Calculated properties

Crystal  Symmetry  Case  Method  Remark  Result
4H-SiC  -  chlorine-for-carbon substitution complexed with an interstitial oxygen atom (Cl_C–O_i), 4H polytype, charge 0, spin 1/2, on the quasi-cubic site of C, about Cs symmetry, nucleus: C with 4 Si at 1.85 to 1.89 Å, 1.85 Å from the atom with the most spin, mean of 2 alike  PBEsol on HSE06 geometries  -  isotropic ¹³C hyperfine coupling a 55.9 MHz; axial ¹³C hyperfine coupling b (A∥ = a + 2b) 1.58 MHz; net spin on the atom (in its Voronoi cell) 0.034 electrons
C  Fd-3m  carbon vacancy complexed with an interstitial hydrogen atom (v_C–H_i), charge 0, spin 3/2, about C3v symmetry, nucleus: C with 4 C at 1.49 to 1.55 Å, 1.49 Å from the atom with the most spin, mean of 3 alike  r2SCAN on HSE06 geometries  a state with opposed spins is lower; not HSE06's ground state; in a test radical the isotropic part was over 25% off the all-electron value  isotropic ¹³C hyperfine coupling a -7.28 MHz; axial ¹³C hyperfine coupling b (A∥ = a + 2b) 1.04 MHz